First-principles data

Task: estimate the rev-vdW-DF2 result for CH3C(O)N adsorbed on Ni(111) (remark: this method missed its lab check).
Answer: formation energy relative to CH$_{4}$(g), NH$_{3}$(g), H$_{2}$O(g) and H$_{2}$(g) 1.94 eV

Task: estimate the r2SCAN+rVV10 result for the reaction SiMe(NMe2)3 → C7H20N3Si* + H* (by C-H scission; SiMe(NMe2)3 = tris(dimethylamino)(methyl)silane) on clean Mo(110) (1.12 nm² surface unit cell) (remark: this method missed its lab check on barriers).
Answer: barrier height measured from the adsorbed state 0.42 eV and E$_{TS}$ relative to the separated reactants -1.32 eV

Task: estimate the B3LYP-D4/C-PCM result for aqueous Si(OSiH3)(NH2)2-NHSiH3 (before any attack on the bond shown by the dash).
Answer: Si–N(leaving group) distance 1.722 Å

Q: What does r2SCAN give for a free-standing (100) nanofilm (thickness 0.72 nm) of nickel monoaluminide (NiAl) in Pm$\bar{3}$m (conduction along [011] at 300 K, ordered array of 6.1 hydrogen adatoms per nm² on the upper face of 5 atomic layers ending in aluminum on both sides) (remark: not checked against measurements)?
A: The ballistic conductance per unit width is 7.52 G₀/nm, the ballistic conductance per unit cross-sectional area is 0.814 ×10¹⁵ S/m², the ballistic conductance per unit area relative to bulk is 0.792 and the electrical conductivity normalized to the bulk value for the same constant relaxation time is 0.862.

Task: estimate the ωB97M-V//r2SCAN+rVV10 result for the reaction N-H* + HfI4 → N-HfI3* + HI at a full inhibitor layer of acetic acid (bound by AcOH + NH2* → C2H3O2* + NH3; 4.3 per nm²) on a-Si$_{3}$N$_{4}$ with 4.3 NH$_{2}$/nm² and 4.3 NH/nm² (1.16 nm² surface unit cell) (remark: not checked against measurements; its edge-sharing tetrahedra may be unusually reactive; one patch of a glass that a learned potential made; the slab has a lower form).
Answer: E$_{TS}$ relative to the separated reactants 0.00 eV, barrier height measured from the adsorbed state 1.70 eV, ΔE$_{TS}$, inhibited minus uninhibited surface, each at its best site 1.53 eV, reaction energy from the separated reactants to the adsorbed products -0.48 eV and ΔE, separated reactants → separated products -0.46 eV

Task: estimate the r2SCAN+rVV10 result for GaN, layered hexagonal, buckling suppressed by constraint, Sc dopant on 8.33% of cation sites (epitaxial constraint: wurtzite-phase (0001), biaxial strain -1%, single quasirandom configuration, Ga$_{44}$Sc$_{4}$N$_{48}$).
Answer: average QTAIM atomic charge of Ga 1.69 e, average QTAIM atomic charge of Sc 1.89 e and average QTAIM atomic charge of N -1.71 e

Q: What does scalar-relativistic CCSD(T) give for a single gas-phase pair of neutral V and Ge atoms (lowest electronic state found, classical scattering, repulsive part of the potential, vs. center-of-mass energy) (remark: not checked against measurements; less sure, as one determinant describes the pair poorly)?
A: The cross section for momentum transfer at an energy of 100 eV is 3.69 Å², the cross section for momentum transfer at an energy of 300 eV is 2.23 Å², the cross section for momentum transfer at an energy of 1000 eV is 1.12 Å² and the cross section for momentum transfer at an energy of 3000 eV is 0.574 Å².

Q: What does r2SCAN give for an In atom (with a share of the trapped electrons; neighbours O at 2.13, 2.16, 2.22 and 2.28 Å; nearest metal In at 2.94 Å; 2.8 Å from the defect) at interstitial H (charge -1; as a hydroxyl; nearest metals Zn at 2.3 Å, In at 2.5 Å, In at 2.8 Å, Zn at 2.8 Å and Ga at 3.1 Å) in a-InGaZnO (In:Ga:Zn = 1:1:2) (remark: a learned potential made the glass; it may ionize in a larger cell; metals trap two of the electrons, and in HSE06 such forms are almost never as stable as charge +1; includes a lasting rearrangement of the glass)?
A: The Δn$_{s}$ in the atomic sphere relative to the same atom without the defect is 0.12.

Task: estimate the r2SCAN+rVV10//rev-vdW-DF2 result for the reaction Ru(C2H5)Cp(CO)2* + O* → Ru(C2H5)Cp(CO)* + CO2* on Ru(10-15) (remark: this method puts whole depositions too far uphill).
Answer: energy change of the surface reaction, each species adsorbed on its own -0.88 eV

Q: What does ωB97M-V//ωB97X-D3(BJ) give for the gas-phase ion-pair formation e⁻ + SiMe3(tBu) → SiMe3⁻ + tBu⁺ + e⁻ (remark: not checked against measurements)?
A: The reaction threshold energy from thermochemistry at 0 K is 9.29 eV.

Q: What does PBEsol give for a rutile cell of 8 TiO$_{2}$ formula units in which germanium replaces 6 of the titanium atoms (one quasi-random cell, stress-free, space group Imm2, the ideal rutile cell's axes a ≤ b, single domain at 0 K and fixed strain) (remark: the same calculation in r2SCAN+rVV10 missed its lab check; undoped rutile TiO2 comes out much too soft)?
A: The b-axis relative permittivity between −1 and +1 MV/cm is 67.9, the field-induced polarization along b at 1 MV/cm is 5.92 μC/cm2 and the energy storage density at 1 MV/cm along b is 2.34 J/cm³.

Task: estimate the PBEsol + Boltzmann transport with a constant mean free path result for orthorhombic rhodium germanide (r2SCAN-optimized geometry with lattice parameters b < a < c) (remark: the same calculation in r2SCAN missed its lab check; a component's sign depends on the scattering that is assumed; so anisotropic that a polycrystal's value can lie far from the mean).
Answer: low-field ordinary Hall constant at 295 K for a field applied along the a direction (positive if hole-like) 4.46 ×10⁻¹⁰ m³/C, ordinary low-field Hall coefficient R$_{H}$ for B ∥ b at 295 K (negative for electrons) -1.95 ×10⁻¹⁰ m³/C, 295 K low-field ordinary Hall coefficient (B along c, electrons negative, holes positive) 4.85 ×10⁻¹⁰ m³/C and ordinary Hall coefficient R$_{0}$ in the weak-field limit at 295 K, averaged over directions (negative for electron-like carriers) 2.45 ×10⁻¹⁰ m³/C